When the (11-20) surface plane of trigonal RbGaPH (P3m1) (3.9 Å thick) is calculated with DFT (LDA), the CBM depth below vacuum is 1.36 eV.